crystal & system & theory & remark & result \\
\hline
hydrogenated amorphous silicon carbonitride (SiCN:H) with 39% H (modelled as Si36N22C28H54) & reaction Si-N + H2O → Si-OH + H-N of one molecule with one Si-N bond, at one 1.72 Å bond picked as typical, with the attacked Si bonded to 3 N and 1 C, and the leaving N to 1 H and 2 Si at angles of 118° and 128° to the bond & PBE0-D3(BJ) on r²SCAN+rVV10 geometries & the glass is a bond-switching model & calculated electronic gap of the cell at k = 0 before the gas molecule enters 5.67 eV; calculated Γ-point band gap of the supercell in the pre-reaction complex 5.64 eV; calculated Eg (supercell, Γ, product state) 5.67 eV \\
hydrogenated amorphous silicon nitride (SiN:H) with 20% H (modelled as Si44N62H26) & reaction Si-H + HBr → Si-Br + H2 of one molecule with one Si-H bond, at one 1.48 Å bond picked as typical, with the attacked Si bonded to 2 H and 2 N, and the leaving H to 1 Si & PBE0-D3(BJ) on r²SCAN+rVV10 geometries & the glass is a bond-switching model & calculated electronic gap of the cell at k = 0 before the gas molecule enters 5.71 eV; calculated Γ-point band gap of the supercell in the pre-reaction complex 5.45 eV; calculated zone-centre energy gap of the cell at the reaction's saddle point 5.23 eV; calculated Eg (supercell, Γ, product state) 5.39 eV \\